Within HSE06 ΔSCF on r2SCAN geometries, a Ga atom (neighbours O at 1.88, 1.89, 1.90, 2.04 and 2.09 Å; nearest metal In at 3.13 Å; 2.39 Å from the defect) at interstitial H (charge +1; as a hydroxyl; nearest metals Zn at 2.3 Å, Ga at 2.4 Å, In at 2.6 Å, Ga at 3.0 Å and In at 3.0 Å) in amorphous indium gallium zinc oxide with an atomic ratio of In:Ga:Zn = 3:2:1 (remark: not checked against measurements; a learned potential made the glass; without the cell's charged background, about 0.2 eV higher per unit of positive charge) is found to have a core-level Ga 2p binding-energy shift (relative to its element's mean in the defect-free film) of 0.22 eV.
The nearest metal to an H on metal at an O vacancy holding two H (charge 0) in a-In-Ga-O (cation ratio In:Ga = 1:2) was studied in HSE06 ΔSCF on r2SCAN geometries (remark: not checked against measurements; a learned potential made the glass; some sites include a lasting rearrangement of the glass), where its core-level Ga 2p binding-energy shift (relative to its element's mean in the defect-free film, mean over 15 sites where that is Ga) equals -0.24 eV, its core-level Ga 2p binding-energy shift (relative to its element's mean in the defect-free film, lowest of 15 sites where that is Ga) equals -0.80 eV, its core-level Ga 2p binding-energy shift (relative to its element's mean in the defect-free film, highest of 15 sites where that is Ga) equals 0.04 eV, its scatter (1σ) of the core-level Ga 2p binding-energy shift (over 15 sites where that is Ga) equals 0.22 eV, its core-level Ga 2p binding-energy shift (relative to its element's mean in the defect-free film, mean over the 6 sites where it's bonded to 3 O and 1 H) equals -0.18 eV and its core-level Ga 2p binding-energy shift (relative to its element's mean in the defect-free film, mean over the 9 sites where it's bonded to 4 O and 1 H) equals -0.29 eV.
A random atom in Ga2O3 in the amorphous phase (no defects introduced) was studied in LAK ΔSCF on r2SCAN geometries (remark: not checked against measurements; a learned potential made the glass), where its core-level Ga 2p binding-energy shift (relative to its element's mean in the defect-free film, mean over 16 sites) equals 0.02 eV, its core-level Ga 2p binding-energy shift (relative to its element's mean in the defect-free film, lowest of 16 sites) equals -0.30 eV, its core-level Ga 2p binding-energy shift (relative to its element's mean in the defect-free film, highest of 16 sites) equals 0.39 eV, its scatter (1σ) of the core-level Ga 2p binding-energy shift (over 16 sites) equals 0.19 eV, its core-level Ga 2p binding-energy shift (relative to its element's mean in the defect-free film, mean over the 8 sites where it's bonded to 4 O) equals 0.16 eV and its core-level Ga 2p binding-energy shift (relative to its element's mean in the defect-free film, mean over the 7 sites where it's bonded to 5 O) equals -0.11 eV.
A metal with a share of the trapped electrons at interstitial H (charge -1; with two electrons trapped on metals) in amorphous In-Ga oxide (In:Ga = 1:5) was studied in r2SCAN ΔSCF (remark: not checked against measurements; a learned potential made the glass; without the cell's charged background, about 0.2 eV higher per unit of positive charge; some sites may ionize in a larger cell; some sites aren't minima in HSE06; most sites include a lasting rearrangement of the glass; most sites are probably less stable than at charge +1), where its core-level Ga 2p binding-energy shift (relative to its element's mean in the defect-free film, mean over 35 sites where that is Ga) equals -0.51 eV, its core-level Ga 2p binding-energy shift (relative to its element's mean in the defect-free film, lowest of 35 sites where that is Ga) equals -1.44 eV, its core-level Ga 2p binding-energy shift (relative to its element's mean in the defect-free film, highest of 35 sites where that is Ga) equals -0.08 eV, its core-level Ga 2p binding-energy shift (relative to its element's mean in the defect-free film, mean over the 32 sites where it's bonded to 3 O) equals -0.52 eV and its core-level Ga 2p binding-energy shift (relative to its element's mean in the defect-free film, mean over the 3 sites where it's bonded to 4 O) equals -0.38 eV.
Within HSE06 ΔSCF on r2SCAN geometries, a Ga atom (neighbours O at 1.81, 1.83 and 1.94 Å; H at 1.61 Å; nearest metal Ga at 3.05 Å; 1.61 Å from the defect) at an O vacancy holding two H (charge 0; as two H on metals; the missing O was bonded to 1 Ga and 2 Zn; nearest metals Ga at 1.8 Å, Zn at 2.0 Å, Zn at 2.1 Å, Zn at 2.8 Å and Zn at 3.7 Å) in a-Ga-Zn-O (cation ratio Ga:Zn = 1:1) (remark: not checked against measurements; a learned potential made the glass) is found to have a core-level Ga 2p binding-energy shift (relative to its element's mean in the defect-free film) of 0.33 eV.
Within HSE06 ΔSCF on r2SCAN geometries, a Ga atom (neighbours O at 1.84, 1.87, 1.92 and 1.97 Å; H at 1.73 Å; nearest metal In at 3.11 Å; 1.73 Å from the defect) at an O vacancy with one H 4.3 Å away (charge -1; as H on metal; the missing O was bonded to 2 In and 1 Ga; the metals nearest to the vacant site are In at 1.8 Å, In at 2.0 Å, In at 2.2 Å, In at 2.3 Å and In at 3.8 Å) in a-In-Ga-O (cation ratio In:Ga = 2:1) (remark: not checked against measurements; a learned potential made the glass; it may ionize in a larger cell; metals trap two of the electrons, and in HSE06 such forms are almost never as stable as charge +1; without the cell's charged background, about 0.2 eV higher per unit of positive charge) is found to have a core-level Ga 2p binding-energy shift (relative to its element's mean in the defect-free film) of -0.42 eV.
Interstitial Ni in wurtzite GaN (P63mc) (charge 0, atom: Ga with 3 N at 1.87 to 2.27 Å and 1 Ni at 2.08 Å, 2.1 Å from the defect) was studied in PBEsol ΔSCF on r2SCAN geometries (remark: such values missed their lab check, which had only other elements), where its core-level Ga 2p binding-energy shift (relative to the perfect crystal) equals 0.07 eV.
Within r2SCAN ΔSCF on HSE06 geometries, a Ga atom (bonded to 5 O at 1.81 to 2.21 Å; 3.7 Å from the defect's centre; 0.9 Å into the amorphous InGaZnO4 from the interface) at C on O's site with added H (charge +7; 4.6 Å into the amorphous InGaZnO4 from the interface) in a stack of Al2O3 on InGaZnO4 (both amorphous) (remark: atoms' shifts narrowly missed their lab check; one small model of the interface; includes a wider rearrangement of the stack; an unsure alignment; atoms move off their sites) is found to have a core-level Ga 2p binding-energy shift (relative to the mean line inside the amorphous InGaZnO4 without the defect) of 1.59 eV.
Within r2SCAN ΔSCF, a Ga atom (neighbours O at 1.80, 1.81 and 1.86 Å; H at 1.61 Å; nearest metal Ga at 3.04 Å; 1.61 Å from the defect) at an O vacancy holding one H (charge +1; as H on metal; the missing O was bonded to 3 Ga; nearest metals Ga at 1.7 Å, Ga at 2.1 Å, Ga at 3.0 Å, Ga at 3.0 Å and Zn at 3.1 Å) in amorphous Ga-Zn oxide (Ga:Zn = 2:1) (remark: not checked against measurements; a learned potential made the glass; without the cell's charged background, about 0.2 eV higher per unit of positive charge) is found to have a core-level Ga 2p binding-energy shift (relative to its element's mean in the defect-free film) of 0.19 eV.
Within r2SCAN ΔSCF, a Ga atom (with a share of the trapped electrons; neighbours O at 1.82, 1.88 and 1.94 Å; nearest metal Zn at 2.45 Å; 1.28 Å from the defect) at an O vacancy (charge 0; the missing O was bonded to 1 In, 1 Ga and 2 Zn; nearest metals Ga at 1.3 Å, Zn at 1.8 Å, Zn at 1.9 Å, In at 2.4 Å and In at 3.3 Å) in amorphous indium gallium zinc oxide with an atomic ratio of In:Ga:Zn = 2:3:1 (remark: not checked against measurements; a learned potential made the glass) is found to have a core-level Ga 2p binding-energy shift (relative to its element's mean in the defect-free film) of -0.26 eV.
A Ga atom (bonded to 3 N at 1.86 to 1.87 Å; 2.4 Å from the defect's centre; 3.4 Å into the GaN from the interface at the Ga face (0001) of GaN) at an N vacancy (charge +3; 4.2 Å into the GaN from the interface at the Ga face (0001) of GaN) in a stack of Al0.25Ga0.75N grown pseudomorphically on GaN(0001) was studied in HSE06 ΔSCF (remark: atoms' shifts narrowly missed their lab check; one small model of the interface; the alloy is an ordered stand-in), where its core-level Ga 2p binding-energy shift (relative to the mean line inside the GaN without the defect) equals 1.98 eV.
Within r2SCAN ΔSCF, a Ga atom (with a share of the trapped electrons; neighbours O at 1.91, 1.94 and 1.94 Å; nearest metal Ga at 2.44 Å; 1.54 Å from the defect) at an O vacancy holding one H (charge -1; as H on metal; the missing O was bonded to 2 Ga and 1 Zn; nearest metals Ga at 1.5 Å, Ga at 1.7 Å, Zn at 2.1 Å, Zn at 3.2 Å and Zn at 3.4 Å) in amorphous indium gallium zinc oxide with an atomic ratio of In:Ga:Zn = 1:1:2 (remark: not checked against measurements; a learned potential made the glass; metals trap two of the electrons, and in HSE06 such forms are almost never as stable as charge +1; without the cell's charged background, about 0.2 eV higher per unit of positive charge) is found to have a core-level Ga 2p binding-energy shift (relative to its element's mean in the defect-free film) of -0.48 eV.